Formula  Symmetry  Case  Theory  Remark  Result
clean Al(111)  -  ordered monolayer of the phosphonic acid C12H24F3O3P (R-PO(OH)2 → RPO3H* + ½ H2, R = 12,12,12-trifluorododecyl), molecular coverage 4.15 nm⁻², 2 per periodic cell  optB88-vdW on rev-vdW-DF2 geometries  this kind of calculation missed its lab check; such changes were mostly too negative; noisy by about 0.05 eV; a thicker slab binds a little more weakly  change in work function on coating -0.24 eV
non-crystalline In–Ga–Zn oxide with [In]:[Ga]:[Zn] = 5:1:3  -  Zn atom (bonded to 4 O; 2.97 Å from the defect) at an O vacancy holding one H (charge -1; as H on metal; the missing O was bonded to 2 In and 2 Zn; nearest metals In at 1.7 Å, In at 2.0 Å, Zn at 2.3 Å, Zn at 2.9 Å and Ga at 3.6 Å)  LAK on r²SCAN geometries  such values missed their lab check; a learned potential made the glass; it may ionize in a larger cell; metals trap two of the electrons, and in HSE06 such forms are almost never as stable as charge +1  quadrupole coupling C_Q of ⁶⁷Zn -24.9 MHz
amorphous ternary oxide containing indium and zinc in a mole ratio of 1 to 2  -  O atom (bonded to 2 In and 2 Zn; 2.45 Å from the defect) at an O vacancy with one H 2.9 Å away (charge -1; as H on metal; the missing O was bonded to 1 In and 3 Zn; the metals nearest to the vacant site are Zn at 1.5 Å, Zn at 1.6 Å, Zn at 1.9 Å, In at 2.7 Å and In at 2.9 Å)  r²SCAN  not checked against measurements; a learned potential made the glass; metals trap two of the electrons, and in HSE06 such forms are almost never as stable as charge +1; without the cell's charged background, about 0.2 eV higher per unit of positive charge; with the core hole its sign may differ  initial-state O 1s binding-energy shift (relative to its element's mean in the defect-free film) -0.34 eV; initial-state O 1s binding-energy shift (relative to the same atom without the defect) -0.35 eV
monoclinic ZrO2  P21/c  F on O's site next to Y on Zr's site, charge +1, spin 1/2, on the O site with 3 Zr at a mean 2.09 Å, about C1 symmetry, nucleus: O with 3 Zr at 2.05 to 2.18 Å, 2.82 Å from the atom with the most spin  DD-PBE0 on HSE06 geometries  -  isotropic ¹⁷O hyperfine coupling a -7.07 MHz; axial ¹⁷O hyperfine coupling b (A∥ = a + 2b) -8.18 MHz; quadrupole coupling eQVzz/h of ¹⁷O -1.18 MHz; net spin on the atom (in its Voronoi cell) 0.047 electrons
GaN(10-10), with one F on each top Ga and one H on each top N  -  N atom (in C8H25HfN4; bonded to 2 C and Hf; one of 3 alike) of reacted Hf(NMe2)4 (turned into C8H25HfN4 (with H from the slab, on F)), surface concentration Γ = 1.01 nm⁻²  r²SCAN ΔSCF on r²SCAN+rVV10 geometries  not checked against measurements; other products may be lower  core-level N 1s binding-energy shift (relative to N bonded to 2 C and Hf in gaseous Hf(NMe2)4) 0.65 eV; initial-state part of the N 1s shift (relative to N bonded to 2 C and Hf in gaseous Hf(NMe2)4) 1.52 eV; final-state (screening) part of the N 1s shift (relative to N bonded to 2 C and Hf in gaseous Hf(NMe2)4) -0.87 eV
gas-phase dissociative electron attachment e⁻ + SePhCl → SePh + Cl⁻  -  -  PBE0-D3(BJ)//ωB97X-D3(BJ)  not checked against measurements  thermochemical threshold energy at 0 K -1.02 eV
oxygen vacancy near the interface of silicon (001) with HfO2  -  1.0 Å into the amorphous HfO2 from interface 2, the lower (001) face of Si against HfO2, total charge +1, reaction: H in the O vacancy → the vacancy + H on a nearby anion  HSE06 + transition-state theory with a kT/h prefactor  one path at one site in one model; not checked against measurements  log10 of the zero-point-corrected forward rate per second (at 125 °C) -5.5; log10 of the zero-point-corrected forward rate per second (at 400 °C) 2.2; log10 of the zero-point-corrected reverse rate per second (at 125 °C) 5.4; log10 of the zero-point-corrected reverse rate per second (at 400 °C) 8.7
reaction Cu(hfac)(cod)(g) + 18/5 H2O(g) → Cu(s) + cod(g) + 14/5 CO2(g) + 11/10 C2H2(g) + 6 HF(g)  -  cod: 1,5-cyclooctadiene, hfac: hexafluoroacetylacetonate  r²SCAN+rVV10//rev-vdW-DF2  this method missed its lab check, putting depositions too far uphill  electronic reaction energy 1.39 eV; reaction free energy with each gas at 1 bar (200 °C) -3.51 eV; reaction free energy with each gas at 1 bar (300 °C) -4.45 eV; reaction free energy with each gas at 1 bar (400 °C) -5.39 eV
alpha-quartz SiO2  P3221  C on Si's site next to Zr on Si's site, charge +1, spin 1/2, about C1 symmetry, nucleus: Si with 4 O at 1.61 to 1.62 Å, 3.91 Å from the atom with the most spin  HSE  the isotropic part lacks core polarization  isotropic ²⁹Si hyperfine coupling a 1.08 MHz; axial ²⁹Si hyperfine coupling b (A∥ = a + 2b) -0.25 MHz
bilayer with ZrS2 below and PtSSe above, AbC BaC stacking, PtSSe layered S-Pt-Se from the bottom  -  bottom-up stacking notation, uppercase anions, strained into a commensurate 1×1 cell  rev-vdW-DF2 with spin-orbit coupling  not checked against measurements  valence band maximum relative to the vacuum above (at 0.28 of the way from Γ to K) -5.513 eV; share of the valence band maximum on layer 1 from the bottom 16 %; share of the valence band maximum on layer 2 from the bottom 84 %; conduction band minimum relative to the vacuum above (at M) -5.000 eV; share of the conduction band minimum on layer 1 from the bottom 99 %; share of the conduction band minimum on layer 2 from the bottom 1 %
non-crystalline In–Ga–Zn oxide with [In]:[Ga]:[Zn] = 3:1:1  -  O atom (bonded to 3 In; 3.17 Å from the defect) at interstitial H (charge -1; as a hydroxyl; nearest metals Zn at 2.5 Å, Ga at 2.7 Å, In at 2.7 Å, Zn at 2.7 Å and In at 2.9 Å)  r²SCAN  not checked against measurements; a learned potential made the glass; it may ionize in a larger cell; metals trap two of the electrons, and in HSE06 such forms are almost never as stable as charge +1; without the cell's charged background, about 0.2 eV higher per unit of positive charge; with the core hole its sign may differ  initial-state O 1s binding-energy shift (relative to its element's mean in the defect-free film) -0.13 eV; initial-state O 1s binding-energy shift (relative to the same atom without the defect) 0.17 eV
bond-breaking step that turns adsorbed CH2NHC into adsorbed CHNHC plus hydrogen adatom on Co/Si-terminated CoSi2(110)  -  -  optB88-vdW//rev-vdW-DF2  the same calculation in rev-vdW-DF2 missed its lab check  activation barrier from the adsorbed reactant 0.63 eV
α-In2Se3-type Ga2SeTe2 monolayer ordered Se-Ga-Te-Ga-Te upward  -  the polar form is the one with its fourfold metal below, in a form with one fourfold metal, as in the polar form, but sheared, on its own relaxed lattice  r²SCAN+rVV10  not checked against measurements; rough, as the gap is nearly or fully closed; the gap closes away from the polar form, so it's sensitive to the k-mesh; the polar form is unstable  energy relative to the polar form -12.53 meV per 5-atom cell
clean Ni(111)  -  ordered monolayer of the thiol C10H5F17S (R-SH → RS* + ½ H2, R = 1H,1H,2H,2H-perfluorodecyl), molecular coverage 3.21 nm⁻², 1 per periodic cell  rev-vdW-DF2  this kind of calculation missed its lab check  monolayer thickness (from the uncoated surface's top atom to the molecules', not counting H) 12.3 Å
H adatom on Si-precovered (7.9 per nm²), Si-terminated TaSi2(10-12)  -  lateral cell area: 1.53 nm²  r²SCAN+rVV10//rev-vdW-DF2  the same calculation in rev-vdW-DF2 missed its lab check on clean surfaces  formation energy (against H2(g)) -0.15 eV; change in adsorption energy from the clean surface (positive if weaker) 0.31 eV
acetylacetonate loss Ir(acac)(CO)2* → Ir(CO)2* + acac* over Ir(211) carrying a preadsorbed Al layer of 4.4 per nm²  -  1.82 nm² cell, acac: acetylacetonate  r²SCAN+rVV10//rev-vdW-DF2  the same calculation in rev-vdW-DF2 missed its lab check on clean surfaces' barriers; an adsorbed state may be short-lived; no saddle, as the path falls straight to the products  energy of the proposed path's top above the adsorbed reactant 0.09 eV
sublimation 1/2 Ti2(C7H17N2O)2(OiPr)6(s) → TiC16H38N2O4(g) (C7H17N2O has SMILES CN(C)CC([O-])CN(C)C)  -  hypothetical molecular crystal isostructural with the Zr analogue, space group C2/c, 4 f.u. per primitive cell, ordered approximation to a disordered crystal  rev-vdW-DF2  this method missed its lab check on differences between like compounds; the molecule's bonding changes as it leaves the crystal; this functional's sublimation energies depend on the pseudopotentials  static sublimation energy (no vibrations) 106.4 kJ/mol; sublimation enthalpy at 298 K (estimated as the static energy minus 2RT) 101.4 kJ/mol
non-crystalline In–Ga–Zn oxide with [In]:[Ga]:[Zn] = 3:2:1  -  In atom (neighbours O at 2.05, 2.10, 2.12, 2.14 and 2.19 Å; nearest metal Ga at 3.09 Å; 3.77 Å from the defect) at an O vacancy holding one H (charge 0; as H on metal; the missing O was bonded to 1 In, 1 Ga and 2 Zn; nearest metals Zn at 1.9 Å, Ga at 1.9 Å, Zn at 2.4 Å, In at 2.4 Å and Ga at 2.6 Å)  LAK on r²SCAN geometries  a learned potential made the glass; this form is never the stable one in HSE06  net s spin on the atom (in its PAW sphere) 0.001 electrons; net p spin on the atom (in its PAW sphere) 0.001 electrons; net d spin on the atom (in its PAW sphere) 0.001 electrons
bare Ge(100), with buckled dimers (p(2×2))  -  C atom (bonded to 3 H and Al, and to Ge of the surface) of intact adsorbed AlMe3, coverage 0.78 per nm²  HSE06 ΔSCF on r²SCAN+rVV10 geometries  its lab check passed, but had no case like this; at best metastable, as a reacted form is lower  core-level C 1s binding energy (from the vacuum level of the adsorbate-free surface, calibrated to one measured line) 289.31 eV
bare AlN(10-10)  -  ordered monolayer of the alcohol C8H18O (R-OH → RO* + H*, R = octyl, H* on a surface anion)  optB88-vdW on rev-vdW-DF2 geometries  this kind of calculation missed its lab check  packing density with the lowest energy per molecule (out of 2.59, 3.24 and 4.32) 3.24 molecules/nm²
cleavage of Si3H8* into SiH3SiHSiH3* + H* on a tetragonal WSi2(112) slab terminated by Si and pre-covered by 4.0 N(CH3)2 per nm²  -  lateral cell area: 1.24 nm²  r²SCAN+rVV10//rev-vdW-DF2  the same calculation in rev-vdW-DF2 missed its lab check on clean surfaces' barriers  activation barrier from the adsorbed reactant 1.09 eV; reverse activation barrier from the separately adsorbed products 1.52 eV; energy of the transition state relative to the gas-phase reactant 0.64 eV
zero-bias junction of FE Hf0.5Zr0.5O2(001) (Pca2_1) with N-terminated TiN(111) on both sides  -  abrupt-interface monodomain model, ordered alloy 8 cation planes thick, TiN (rock salt) epitaxially strained to the film, P vs. cubic fluorite, added O coverage of 1/2 per outermost cation at the upper interface, P toward the lower interface  LDA on r²SCAN+rVV10 geometries  not checked against measurements; an electrode reconstructed  out-of-plane electric field in the film (negative if it opposes the polarization) 6.7 MV/cm
c-BN  -  S dopant on a N site neighboring a B vacancy, charge -1, spin 1/2, about C3v symmetry, nucleus: S with 3 B at 1.84 Å, part of the defect and with the most spin  DD-PBE0 on HSE06 geometries  -  quadrupole coupling eQVzz/h of ³³S -6.97 MHz; net spin on the atom (in its Voronoi cell) 0.322 electrons
LaAlO3 in the amorphous state  -  reaction Al-O + H2O → Al-OH + H-O of one molecule with one Al-O bond, at one typical 1.78 Å bond of the attacked AlO4 unit, leaving O shared by 2 Al and 1 La, its other bonds at 114° and 122° to this one  r²SCAN on r²SCAN+rVV10 geometries  not checked against measurements; a learned potential made the glass; other bonds change too; the search is unsure in glasses with a metal  energy of the molecule beside the bond before it reacts (relative to the free gas and the empty glass) -0.22 eV
oxygen interstitial (O_i) in a-In-Ga-Zn-O with In:Ga:Zn = 1:4:1  -  where, in charge state 0, a peroxide bond joins an O lying 1.94 Å from Ga and 2.22 Å from In to an O lying 1.93 and 2.27 Å from two Ga atoms  HSE  a learned potential made the glass; not checked against measurements, and a related check on crystals missed; a single hole may be bound too weakly; one site in one model; a lower form of another sort isn't counted  transition level below conduction band (0/-1) 1.38 eV; transition level below conduction band (-1/-2) 1.98 eV; transition level above valence band (0/-1) 1.71 eV; transition level above valence band (-1/-2) 1.11 eV
O vacancy near the interface of m-HfO2(001) on a-SiO2  -  at a depth of 0.8 Å in monoclinic HfO2 from interface 2  HISS  one site in one model; a metastable level in HSE06; the defect moves or rebonds away from this site; the same calculation in HSE06 missed its lab check  transition level above valence band of monoclinic HfO2 (+2/+1) 5.16 eV; transition level above valence band of monoclinic HfO2 (+1/0) 4.87 eV
zinc-blende GaAs  No. 216  As-on-Ga antisite neighboring a B dopant on a Ga site, charge +1, spin 1/2, about Cs symmetry, nucleus: As with 3 Ga at 2.46 to 2.47 Å and 1 As at 2.57 Å, 4.5 Å from the atom with the most spin  r²SCAN on HSE06 geometries  the isotropic part lacks core polarization; in a test radical the isotropic part was over 25% off the all-electron value  isotropic ⁷⁵As hyperfine coupling a 218 MHz; axial ⁷⁵As hyperfine coupling b (A∥ = a + 2b) 71.4 MHz
bare InAs(110)  -  surface As atom (bonded to H and 3 In; 0.4 Å below the adsorbate-free surface's top heavy atom) beside the adsorbed product of the step H2O → OH* + H* (H2O dissociates at a bond to H), coverage 0.64 per nm²  r²SCAN+rVV10  the product may have lower forms  bond length As-H 1.51 Å; shortest bond length As-In 2.62 Å; longest bond length As-In 2.76 Å
uncoated wurtzite-phase ZnO (10-10)  -  ordered monolayer of the sulfonic acid C8H18O3S (R-SO3H → RSO3* + H*, R = octyl, H* on a surface anion), molecular coverage 3.98 nm⁻², 2 per periodic cell  r²SCAN+rVV10 on rev-vdW-DF2 geometries  not checked against measurements  reaction energy per molecule (from the uncoated surface and the gas, negative if favourable) -3.36 eV
Ru2Al3  No. 139  Cu dopant on a Ru site, chemical potentials bounded by the elemental phases or spontaneous vacancy formation, competing compounds not considered  optB86b-vdW on r²SCAN geometries  not checked against measurements  solution energy (Ru-rich, Cu from bulk Cu) 1.13 eV; solution energy (Al-rich, Cu from bulk Cu) -0.54 eV
an N dangling bond (backed by two Si) near the interface of Si3N4 on Si(001)  -  3.0 Å into the amorphous Si3N4 from interface 1, total charge 0, reaction: N-H → bare N + H on a nearby anion  HSE  one path at one site in one model; not checked against measurements  forward barrier 1.99 eV; reverse barrier 1.10 eV; reaction energy (final less initial state) 0.89 eV
HfZrO4  Pc  Sb on Hf's site, net spin 0 μB at charge -3 and 1 μB at charge -4, in a metastable form at charge -4  r²SCAN  one charge is never the lowest (negative U); the same atoms are lower as another defect; one charge would lose its carrier to a band; such values missed their lab check  relaxation energy (charge -3, from the geometry of charge -4) 1.43 eV; Huang Rhys factor (charge -3, from the geometry of charge -4) 49; effective phonon energy (charge -3, along the -3/-4 configuration coordinate) 25 meV; effective phonon energy (charge -4, along the -3/-4 configuration coordinate) 24 meV